First-principles data

| Formula | Symmetry | System | Method | Remark | m_e* [m_e] |
|---|---|---|---|---|---|
| monoclinic Sb3Se4Br | C2/m, No. 12 | - | PBE | - | 0.25 |
| AlBNP | P-6m2 | on the lattice of GaBNP | r2SCAN+D3(BJ) | - | 0.24 |
| InB2P3 | R3 | +1% biaxial strain in the (11-20) plane | PBE+D3 | - | 0.38 |
| half-Heusler TiCoSb | F-43m | - | PBEsol | - | 2.07 |
| monoclinic HfZrTi2O8 | Cm, No. 8 | - | PBE | doubtful: the cell may not be fully relaxed | 0.82 |
| CaZnO2 | R3m | - | r2SCAN | - | 0.29 |
| monoclinic Sn3SiO8 | C2/m, No. 12 | +1% biaxial strain in the (001) plane | PBEsol | - | 0.21 |
| Ba2ZrTiO6 | P4/mmm | -1.5% biaxial strain in the (001) plane | optB88-vdW | - | 0.64 |